Calculations on the recoil ejection of Ru from the surface of Ru(0001), with a full layer of H in fcc hollows (kick along the outward normal to Ru, 9 Ru-Ru and 3 Ru-H bonds to the surface, 1.04 Å below the highest atom, 1.01 nm² cell at 0 K, one trajectory at 8.639 eV recoil) with r²SCAN molecular dynamics yield a potential energy gain after 139.39 fs of 7.68 eV and a potential energy gain after 185.59 fs of 7.74 eV.

With r²SCAN molecular dynamics, we obtain for one impact of a neutral 25 eV Ar atom on hydroxylated monoclinic HfO2(-111), with 2.3 terminal OH, 2.3 bridging OH and 2.3 H2O per nm² (incident along the normal, on a line that passes 1.16 Å from H 0.2 Å above the top and 1.18 Å from O 0.3 Å below the top, slab at 0 K, depths below the host's highest atom, negative above it) (remark: the total energy wasn't well conserved; one trajectory, not a mean) a potential energy gain after 1.2 fs of -0.02 eV, a potential energy gain after 7.1 fs of 0.08 eV, a potential energy gain after 13 fs of 1.03 eV, a potential energy gain after 19 fs of 3.91 eV, a potential energy gain after 26.1 fs of 4.90 eV and a potential energy gain after 33.9 fs of 3.80 eV.

Calculations on one impact of a neutral 25 eV Ar atom on initially bare TiN(100), after 5.6 exchanges per nm² of N for O (θ = 0°, aim point 0.1 Å from the topmost Ti, impact parameter 0.10 Å to an Ti 0.2 Å below the top and 1.94 Å to an N at the top, T = 0 K, depth positive below the host's top atom, negative above) with r²SCAN molecular dynamics (remark: one trajectory, not a mean) yield a potential energy gain after 44.9 fs of 14.46 eV, a potential energy gain after 63.5 fs of 13.98 eV, a potential energy gain after 81.6 fs of 12.69 eV, a potential energy gain after 98.6 fs of 7.50 eV, a potential energy gain after 114.1 fs of 9.39 eV and a potential energy gain after 130.9 fs of 10.21 eV.

With r²SCAN molecular dynamics, we obtain for the recoil ejection of F from the surface of surface obtained by adding 20.2 F atoms per nm² to bare Mo(100) (individual trajectory of fluorine recoiling perpendicularly outward from the very top of the slab, initial kinetic energy 6.081 eV, 1 F–Mo bond to the surface, 0 K, 0.79 nm² cell) a potential energy gain after 7.1 fs of 1.18 eV, a potential energy gain after 15.41 fs of 2.66 eV, a potential energy gain after 25.5 fs of 3.59 eV, a potential energy gain after 37.41 fs of 4.11 eV and a potential energy gain after 50.8 fs of 4.28 eV.

With r²SCAN molecular dynamics, we obtain for one impact of a neutral 25 eV F atom on F-passivated 2×1 Si(100) surface with each dimer atom capped by a single F (normal-incidence trajectory, lateral offset 1.31 Å from Si (2.5 Å below top) and 0.63 Å from Si (3.9 Å below top), T = 0 K, depths from the top host atom (positive into the slab)) (remark: one trajectory, not a mean) a potential energy gain after 23.9 fs of -2.34 eV, a potential energy gain after 27.7 fs of -2.06 eV, a potential energy gain after 41.4 fs of 11.68 eV, a potential energy gain after 58.6 fs of 2.60 eV, a potential energy gain after 213.6 fs of 12.40 eV and a potential energy gain after 344.8 fs of 10.60 eV.

Calculations on the recoil ejection of Si from the surface of rearranged form of bare β-Si3N4(0001) (kick along the outward normal to the Si atom, which has 4 Si-N bonds to the surface and lies 0.61 Å below the highest atom, 1.50 nm² cell at 0 K, one trajectory after a recoil of 19.68 eV) with r²SCAN molecular dynamics yield a potential energy gain after 43.07 fs of 13.23 eV, a potential energy gain after 53.1 fs of 14.03 eV, a potential energy gain after 66.2 fs of 15.00 eV, a potential energy gain after 80.64 fs of 15.87 eV and a potential energy gain after 100.58 fs of 15.81 eV.

Calculations on one impact of a neutral 15 eV Ar atom on bare Ge(100), with buckled dimers (p(2×2)) (incident along the normal, aimed at a point 0.1 Å from the middle of the widest gap between the top atoms, on a line that passes 1.88 Å from Ge 1.6 Å below the top and 0.26 Å from Ge 3.0 Å below the top, slab at 0 K, depths below the host's highest atom, negative above it) with r²SCAN molecular dynamics (remark: one trajectory, not a mean) yield a potential energy gain after 220.3 fs of 9.36 eV and a potential energy gain after 556.3 fs of 5.88 eV.

With r²SCAN molecular dynamics, we obtain for the recoil ejection of ZrF from the surface of m-ZrO2(-111) fluorinated to 18.0 F atoms/nm² (E_kick = 17.5 eV away from the surface along its normal, on ZrF as a whole incl. bridging ligands, single run, 3 Zr-O, 3 Zr-F and 1 F-Zr anchoring bonds, Zr 2.30 Å below the topmost atom, 1.33 nm² cell, 0 K) (remark: may be off, as the trajectory didn't conserve energy well) a potential energy gain after 94.34 fs of 8.93 eV, a potential energy gain after 121.93 fs of 10.24 eV, a potential energy gain after 156.41 fs of 10.23 eV, a potential energy gain after 216.1 fs of 10.27 eV, a potential energy gain after 278.72 fs of 10.61 eV and a potential energy gain after 326.72 fs of 10.53 eV.

With r²SCAN molecular dynamics, we obtain for the recoil ejection of F from the surface of surface obtained by adding 10.9 F atoms per nm² to bare Al(111) (individual trajectory of fluorine recoiling perpendicularly outward from the very top of the slab, initial kinetic energy 8.906 eV, 1 F–Al bond to the surface, 0 K, 0.83 nm² cell) a potential energy gain after 5.88 fs of 1.78 eV, a potential energy gain after 12.74 fs of 3.77 eV, a potential energy gain after 19.54 fs of 5.04 eV, a potential energy gain after 29.22 fs of 6.04 eV, a potential energy gain after 40.29 fs of 6.53 eV and a potential energy gain after 50.22 fs of 6.59 eV.

Calculations on the recoil ejection of SiH from the surface of Si0.5Ge0.5(100)-(2×1), with one H on each dimer atom, then modified (added O: 0.8 per nm²) (kick along the outward normal to the group SiH as a whole, which has 1 Si-Si, 1 Si-Ge and 1 Si-O bonds to the surface and whose Si lies 1.38 Å below the highest atom, 1.22 nm² cell at 0 K, one trajectory after a recoil of 11.85 eV) with r²SCAN molecular dynamics yield a potential energy gain after 74.5 fs of 8.81 eV.

Calculations on the recoil ejection of WF from the surface of surface obtained by adding 1.2 F atoms per nm² to bare W(110) (outward-normal kick to the whole WF group incl. shared ligands, 10 W-W and 1 F-W bonds to the surface, W 1.62 Å below the highest atom, 0.85 nm² cell, 0 K, single trajectory at 11.43 eV recoil) with r²SCAN molecular dynamics yield a potential energy gain after 16.26 fs of 1.11 eV, a potential energy gain after 33.6 fs of 2.46 eV, a potential energy gain after 51.79 fs of 3.78 eV, a potential energy gain after 72.48 fs of 5.51 eV, a potential energy gain after 98.46 fs of 6.99 eV and a potential energy gain after 131.09 fs of 8.84 eV.

Calculations on one impact of a neutral 5 eV F atom on free sheet of graphene (incident along the normal, aimed at a point 0.1 Å from the highest C atom, on a line that passes 0.10 Å from C at the top and 1.36 Å from C at the top, slab at 0 K, depths below the host's highest atom, negative above it) with r²SCAN molecular dynamics (remark: the total energy wasn't well conserved; one trajectory, not a mean) yield a potential energy gain after 94.6 fs of 2.58 eV.

With r²SCAN molecular dynamics, we obtain for one impact of a neutral 50 eV Ar atom on α-quartz SiO2(0001) with 9.7 geminal silanols per nm² (incident along the normal, aimed at a point 0.1 Å from the highest Si atom, on a line that passes 1.36 Å from O at the top and 1.42 Å from O 0.2 Å below the top, slab at 0 K, depths below the host's highest atom, negative above it) (remark: the total energy wasn't well conserved; one trajectory, not a mean) a potential energy gain after 36 fs of 20.63 eV, a potential energy gain after 59.4 fs of 29.00 eV, a potential energy gain after 82 fs of 31.49 eV, a potential energy gain after 104.8 fs of 33.18 eV, a potential energy gain after 127.7 fs of 30.63 eV and a potential energy gain after 149.6 fs of 27.75 eV.

With r²SCAN molecular dynamics, we obtain for the recoil ejection of F from the surface of fluorinated rutile GeO2(110), with 5.6 terminal F and 5.6 bridging F per nm² (individual trajectory of fluorine recoiling perpendicularly outward from the very top of the slab, initial kinetic energy 5.418 eV, 1 F–Ge bond to the surface, 0 K, 1.07 nm² cell) a potential energy gain after 7.73 fs of 1.74 eV, a potential energy gain after 17.91 fs of 3.49 eV, a potential energy gain after 32.6 fs of 4.40 eV, a potential energy gain after 50.59 fs of 4.82 eV and a potential energy gain after 74.58 fs of 5.01 eV.

Calculations on one impact of a neutral 25 eV Ar atom on adsorbate-free amorphous Al2O3 (θi = 0°, aim point 0.1 Å off the centre of the largest gap between the top atoms, impact parameters 0.60 Å to O (1.6 Å below the top) and 1.78 Å to Al (1.7 Å below the top), T = 0 K, depth zero at the host's topmost atom and positive inward) with r²SCAN molecular dynamics (remark: the total energy wasn't well conserved; one trajectory, not a mean; a learned potential made the glass) yield a potential energy gain after 264 fs of 7.40 eV.

Calculations on the recoil ejection of S from the surface of monolayer of MoS2, then modified (S replaced by 2 O: 2.9 per nm²) (kick along the outward normal to the S atom, which has 4 S-Mo bonds to the surface and lies 2.17 Å below the highest atom, 1.40 nm² cell at 0 K, one trajectory after a recoil of 7.75 eV) with r²SCAN molecular dynamics yield a potential energy gain after 8.1 fs of 1.31 eV, a potential energy gain after 17.57 fs of 3.54 eV, a potential energy gain after 27.66 fs of 4.93 eV, a potential energy gain after 43.21 fs of 5.73 eV, a potential energy gain after 61.12 fs of 6.32 eV and a potential energy gain after 82.12 fs of 6.51 eV.